VIrP (Pnma, no. 62) / DFT-r2SCAN / unsigned on-site spin magnetic moment (V, w/ SOC): 1.71 μB